DFT results

| formula | symmetry | method | remark | ΔEf [eV atom⁻¹] |
|---|---|---|---|---|
| MgLu2O4 | I4/mmm | WC | doubtful: it includes the strain energy of another functional's geometry | -3.1 |
| Bi2IrCoO6 | P4mm | rev-vdW-DF2 | - | -1.0 |
| SnCO4 | C2/m | PBE | doubtful: it includes the strain energy of another functional's geometry | -1.0 |
| ordered ZnS0.5Se0.5 | P3m1 | r2SCAN | - | -0.9 |